Computed values

Compound  Case  Theory  Remark  Transition-state energy relative to the gas-phase reactant [eV]
the reaction Ru(cymene)(tmm)* → Ru(cyclo[C(CH(CH3)2)CHCHC(CH2)CHCH])(tmm)* + H* on Ru(0001) precovered with 7.5 O per nm²  1.59 nm² cell, cymene: p-cymene, tmm: trimethylenemethane  RPBE//rev-vdW-DF2  the barrier may be too high, as the path starts above the reactants' lowest state; any barrier to entering the layer is left out  2.11
reaction MoCp2Cl2* → MoCpCl2* + (Cp)* on Mo(110) precovered with 6.8 Cl per nm²  1.75 nm² cell  optB88-vdW//rev-vdW-DF2  the same calculation in rev-vdW-DF2 missed its lab check on clean surfaces' barriers; the path may rise further; any barrier to entering the layer is left out; only an estimate, as no saddle converged  -0.28